Calculations on interstitial H near the interface of amorphous SiO2 on monolayer MoS2 (0.4 Å into the monolayer MoS2 from interface 2, bonded to 1 O at charge +1, bonded to 1 S at charge -1) with r2SCAN+rVV10 (remark: one site in one model; a metastable level in HSE06; the same calculation in HSE06 missed its lab check) yield a transition level above valence band of monolayer MoS2 (0/-1) of 1.60 eV.